Calculated properties

Crystal & Symmetry & System & Functional & Result & measured \\
\hline
molybdenum phosphide (MoP) & P3m1, no. 156 & point defect Se$_\text{P}$, 1/18 substitution & r2SCAN meta-GGA & lattice constant a 3.246 Å; lattice constant c 3.188 Å; mean distance from the doped site to its 6 nearest neighbours 2.513 Å; change in volume per atom 0.824 % & - \\
Li$_{3}$Ag$_{2}$ intermetallic & P4/mmm, no. 123 & - & DFT (PBEsol) & lattice constant a 3.172 Å; lattice constant c 15.75 Å; density 4.957 g/cm³; mean distance to the nearest neighbour 2.720 Å; shortest distance between two atoms 2.694 Å & - \\
VWS4 & P-6m2 & arsenic substituting for sulfur (As_S) (next to 3 V), 1 of 16 replaced & PBE+D3(BJ) & lattice constant a 3.151 Å; lattice constant c 11.85 Å; mean distance from the doped site to its 3 nearest neighbours 2.503 Å; change in volume per atom 0.164 % & - \\
Cr3Si & Pm-3n & - & DFT (PBEsol) & lattice constant a 4.464 Å & a = 4.556 Å (A15) \\
Ga4GeS8 & C2/m & - & DFT (PBE) & lattice constant a 17.98 Å; lattice constant b 3.583 Å; lattice constant c 12.87 Å & - \\
Al1 C1 Nb2 & R-3m, no. 166 & - & r2SCAN meta-GGA & lattice constant a 3.114 Å; lattice constant c 21.14 Å & - \\
Ge3 Si2 Sn1 & P2, no. 3 & point defect Al$_\text{Si}$ (site 1 of 3), 1/8 substitution & DFT (PBEsol) & lattice constant a 5.713 Å; lattice constant b 5.729 Å; lattice constant c 9.162 Å; mean distance from the doped site to its 4 nearest neighbours 2.485 Å; change in volume per atom 0.895 % & - \\
Mg2STe & Cm & Cl substituting for Te, under +2.4% of biaxial strain in the (11-20) plane (on the ordered crystal's own axes), 1 in 8 & DFT (PBE) & lattice constant a 7.654 Å; lattice constant b 4.217 Å; lattice constant c 7.187 Å; mean distance from the doped site to its 4 nearest neighbours 2.842 Å; change in volume per atom -0.227 % & - \\
rock-salt potassium chloride & - & point defect Se$_\text{Cl}$, 1/16 substitution & DFT (PBEsol) & lattice constant a 6.253 Å; mean distance from the doped site to its 6 nearest neighbours 3.214 Å; change in volume per atom 1.437 % & - \\
ordered Si$_{0.5}$Ge$_{0.5}$ & Cm, no. 8 & - & DFT (PBEsol) & lattice constant a 6.809 Å; lattice constant b 3.933 Å; lattice constant c 16.18 Å & - \\
Sc3AlN4 & C2/m & Ti substituting for Sc (site 1 of 2), 8.33% Ti & r2SCAN meta-GGA & lattice constant a 10.26 Å; lattice constant b 3.095 Å; lattice constant c 5.386 Å; mean distance from the doped site to its 6 nearest neighbours 2.133 Å; change in volume per atom -1.560 % & - \\
barium chloride (BaCl$_{2}$) & - & (110) thin film, ~10 Å thick & DFT (PBE) & lattice constant a 5.224 Å; lattice constant b 7.387 Å; mean distance to the nearest neighbour 3.082 Å; height between the outermost atoms 7.908 Å & - \\